We ran TASK on MnUBa2S6 (Fm-3m, cubic) (+1.5% [110] uniaxial strain) and found that its net magnetic moment is 0.50 μB/atom.
When NiPdPt2Mn2 (P4mm, tetragonal) is calculated with PET-OMat-S (machine-learned potential), the formation energy is -0.23 eV/atom.
When Pt7V (Fm-3m, cubic) (pressurized to 4 GPa) is calculated with MEAM (force field), the volume is 14.6 Å³/atom.
We ran r²SCAN on PbZn2As3 (Cm, monoclinic) and found that its density of states within about 0.2 eV of the Fermi level is 0.388 states/eV per atom.
We ran GGA-PBEsol on LuFeGa5 (P4/mmm) and found that its density of states within about 0.2 eV of the Fermi level is 0.422 states/eV per atom.
When InAuCu2 (P4/mmm, tetragonal) is calculated with AM05, the volume is 15.1 Å³/atom.
When V2TaHfC4 (C2/m, monoclinic) (uniaxial ε_[100] = +4.5%, ε_⊥ = 0) is calculated with r²SCAN, the mean distance to the nearest neighbour is 2.161 Å, the shortest distance from Hf to its first shell of neighbours is 2.265 Å and the longest distance from Hf to its first shell of neighbours is 2.287 Å.
We ran MACE-MPA-0 (machine-learned potential) on MgYAu2 (P63/mmc) and found that its volume is 21.7 Å³/atom.
We ran PET-OMat-S (machine-learned potential) on IrCo3TaTi (R3m, rhombohedral) and found that its volume is 13.3 Å³/atom.
When FeMn (P-6m2, hexagonal) (P-6m2 configuration, 56% heteroatomic pairs) is calculated with HSE06, the theoretical band gap is 0.00 eV.
We ran rVV10 on CO2 (Pbcn) (remark: doubtful) and found that its hole mass (harmonic mean over directions) is 3.030 m_e.
We ran HSE06+D3 on TiClI3 (P63mc, hexagonal) and found that its theoretical band gap is 2.89 eV.
When Fe2BeSi (P4/mmm, tetragonal) is calculated with LDA, the formation energy is -0.49 eV/atom.
We ran GGA-PBEsol on Al6CuIr3 (P3m1, trigonal) (+2% (0001) biaxial strain, out-of-plane dimension fixed) and found that its density of states within about 0.2 eV of the Fermi level is 0.432 states/eV per atom, its energy relative to the unstrained cell is 13.07 meV/atom and its mean in-plane stress, positive in tension is 6.662 GPa.
Measurements on unstrained HgTe (F-43m) find a refractive index of 3.7. When cinnabar-type mercury(II) telluride (-3.6% [0001] uniaxial strain) is calculated with MN12-L, the onset of strong absorption (10 per μm) is 1.889 eV, the reflectance at 589 nm is 50.01 %, the refractive index at 589 nm is 5.426, the extinction coefficient at 589 nm is 1.457, the refractive index at 193 nm is 1.176 and the extinction coefficient at 193 nm is 1.676.
We ran GGA-PBEsol on Al4SiO8 (C2/m, monoclinic) (-3.6% (001) biaxial strain, out-of-plane dimension fixed) and found that its hole mass (harmonic mean over directions) is 3.505 m_e, its energy relative to the unstrained cell is 37.45 meV/atom and its mean in-plane stress, positive in tension is -17.18 GPa.
We ran rev-vdW-DF2 on Ge2PbCl7F (Cm) (on the lattice of Ge2SnCl7F) and found that its hole mass (harmonic mean over directions) is 1.368 m_e.
When Zn2SeTe (Pmmn, orthorhombic) is calculated with rSCAN, the density of states within about 0.2 eV of the Fermi level is 0.250 states/eV per atom.
We ran MACE-MPA-0 (machine-learned potential) on VTaTi2Ge2 (Immm, orthorhombic) and found that its bulk modulus is 149 GPa.
We ran rVV10 on SiBi4Se7 (P-3m1, trigonal) ((0001) plane strained biaxially by -4.5%) and found that its volume is 27.2 Å³/atom.
When CoNbHfSi2 (C2/m, monoclinic) ((010) plane strained biaxially by -3%) is calculated with HSE06, the theoretical band gap is 0.00 eV.
When Pd8Os (I4/mmm, tetragonal) is calculated with r2SCAN+D3(BJ)-ATM, the volume is 14.7 Å³/atom.
When Co8W2NbTa (P3m1, trigonal) (-3% [1-100] uniaxial strain) is calculated with HISS+SOC, the theoretical band gap is 0.00 eV.
We ran EV93 on NbPt2Se4Te2 (Cm) and found that its theoretical band gap is 0.00 eV.
We ran SevenNet-0 (machine-learned potential) on Sn2GeS3 (C2/c, monoclinic) (remark: without LO-TO splitting) and found that its highest zone-center phonon frequency is 252 cm-1.
When Pt7Ti (P-6m2, hexagonal) is calculated with PET-OMat-S (machine-learned potential), the bulk modulus is 235 GPa.
When Sn3Pb4S6Se (Cm, monoclinic) is calculated with r²SCAN, the formation energy is -0.55 eV/atom.
When Rh5Pd4 (I4/mmm) is calculated with MACE-MPA-0 (machine-learned potential) (remark: without LO-TO splitting), the highest zone-center phonon frequency is 188 cm-1.
When Cs2N3Cl (P4/mbm, tetragonal) is calculated with PBEsol+D3(BJ), the volume is 24.1 Å³/atom.
We ran r2SCAN+rVV10 on GaTaY (P4/nmm, tetragonal) and found that its formation energy is -0.44 eV/atom.
When C4O6 (P21/c) is calculated with CAM-B3LYP, the theoretical band gap is 8.09 eV.
We ran r²SCAN on Ba2In5Al3 (P-4m2) (+0.75% biaxial strain in the (001) plane) (remark: doubtful) and found that its density of states within about 0.2 eV of the Fermi level is 0.295 states/eV per atom.